DFT results

According to r2SCAN0, Ge₂Te₅ in No. 12 has a calculated band gap of 1.31 eV.
At the optB88-vdW level, W₃CP in No. 63 shows a calculated band gap of 0.00 eV.
At the DFT (PBEsol) level, FePt3Ni8 in P2/m shows a calculated band gap of 0.00 eV.
At the HSE06 hybrid DFT level, U2Ir2Sn in P4/mbm shows a calculated band gap of 0.00 eV.
According to r2SCAN meta-GGA, Mn3NiAl4 in Pmmm has a calculated band gap of 0.00 eV.
According to HSE06 hybrid DFT, Cu₂Fe₅Pd in No. 44 has a calculated band gap of 0.00 eV.
According to r2SCAN-L, RbAg₂AuS₂ in No. 12 (ordered, space group C2/m, 67% unlike pairs) has a calculated band gap of 2.07 eV.
According to r2SCAN-L, Ta₅Hf₃ in No. 123 (using the Ta₅Nb₃ cell parameters) has a calculated band gap of 0.00 eV.
At the r2SCAN meta-GGA level, NiAgGa4 in P4/mmm (-3% uniaxial strain along [001], other dimensions held) shows a calculated band gap of 0.00 eV.
According to rVV10, Fe₂Ni₉Si in No. 123 has a calculated band gap of 0.00 eV.
According to HSE06 hybrid DFT, La4Pd3Rh in P-1 has a calculated band gap of 0.00 eV.
At the PBEsol+SOC level, AgPdSn in No. 216 (using the AgAuSn cell parameters) shows a calculated band gap of 0.00 eV.
According to HSE06 hybrid DFT, SrAg2S2 in C2/c has a calculated band gap of 1.84 eV.
At the HSE06 hybrid DFT level, RhSbS in No. 31 (under uniaxial strain of -1.5% in the [100] direction) (remark: doubtful) shows a calculated band gap of 0.50 eV.
At the ωB97X level, BeCdHgSe₃ in No. 156 (biaxially strained by +0.5% in the (0001) plane) shows a calculated band gap of 5.60 eV.
As measured, unstrained NbS2 (2H, P63/mmc) has a band gap of 0 eV (a metal, no gap). At the vdW-DF level, NbS2 in P-6m2 (+4.5% shear strain between [11-20] and [1-100]) shows a calculated band gap of 0.00 eV.
According to HSE06 hybrid DFT, GeSb₄S₇ in No. 164 ((0001) in-plane biaxial strain of +1.5%, no out-of-plane cell relaxation) has a calculated band gap of 0.81 eV.
According to DFT-LDA, Ba₃Tl₂O₆ in No. 139 (using the Ba₃In₂O₆ cell parameters) has a calculated band gap of 0.00 eV.
According to r2SCAN meta-GGA, RhZn₂Ga in No. 11 ((001) in-plane biaxial strain of +1%, no out-of-plane cell relaxation) has a calculated band gap of 0.00 eV.
At the DD-RSH-CAM level, BSeS in No. 2 shows a calculated band gap of 3.39 eV.
In the lab, TiAl3 (phase not stated) shows a band gap of 0 eV (metallic, no gap). According to r2SCAN meta-GGA, D022 titanium trialuminide has a calculated band gap of 0.00 eV.
At the r2SCAN meta-GGA level, MoRu₁₂ in No. 204 ((001) in-plane biaxial strain of +1.5%, no out-of-plane cell relaxation) shows a calculated band gap of 0.00 eV.
At the HSE06 hybrid DFT level, Pd₃Cu₃Au₂ in No. 65 (biaxially strained by -1% in the (001) plane) shows a calculated band gap of 0.00 eV.
According to DFT (PBEsol), Ca₂Co₃Ag in No. 166 has a calculated band gap of 0.00 eV.